r2SCAN+rVV10 gives Co6Dy3Sn5 (Immm, #71) a formation energy from the elements of -0.37 eV atom⁻¹. r2SCAN gives BaIn6 (I4/mmm) a formation energy from the elements of -0.31 eV atom⁻¹. r2SCAN predicts that normal spinel Cl4Li2Zn has a formation energy from the elements of -1.78 eV atom⁻¹. HSEsol predicts that Cs7Ge4Hg4RaTe16 (F222, #22) has a formation energy from the elements of -0.66 eV atom⁻¹. r2SCAN predicts that NaPd3S4 (Pm-3n, #223) has a formation energy from the elements of -0.51 eV atom⁻¹. r2SCAN+rVV10 gives Al5Sb3Te3 (Cm) a formation energy from the elements of -0.35 eV atom⁻¹. r2SCAN predicts that Sc4GeTe3 (P63/mmc) has a formation energy from the elements of -1.28 eV atom⁻¹. r2SCANh gives CdSe4Zn3 (P-43m, #215) a formation energy from the elements of -0.87 eV atom⁻¹. Experiment gives Si2V (P6422) a formation enthalpy of -125.52 kJ/mol (298 K). revTPSS gives hexagonal Si2V a formation energy from the elements of -0.65 eV atom⁻¹. r2SCAN+rVV10 gives Sc4InSe6 (Cmcm) a formation energy from the elements of -1.69 eV atom⁻¹. r2SCAN gives CaIrSn2 (Cmcm, #63) a formation energy from the elements of -0.63 eV atom⁻¹. r2SCAN predicts that Sc2OsPb (Fm-3m) has a formation energy from the elements of -0.29 eV atom⁻¹.